First-principles data

Calculations on fluorite-type silicon(IV) oxide [Fm-3m] with DFT (PBEsol) yield a total energy with respect to the P1 structure of 1086 meV per atom.